Calculated properties

crystal & space group & functional & volume [Å³ per atom] \\
\hline
Pa2Sn4O9 & I4/m & r2SCAN & 18.4 \\
FeGa2Ge & P42nm & r2SCAN & 15.5 \\
orthorhombic GaSnNO4 & Pmn21 & r2SCAN+rVV10 & 12.8 \\
orthorhombic LaTiAs2 & Pbcm & r2SCAN+rVV10 & 23.5 \\
monoclinic Ra2BaIrO6 & C2/m & r2SCAN & 17.4 \\
triclinic CoScZrO5 & P-1 & r2SCAN+U & 10.8 \\
orthorhombic Ni2TaSi & Imm2 & r2SCAN & 12.5 \\
monoclinic SiP2N4S & P21/c & r2SCAN+rVV10 & 12.9 \\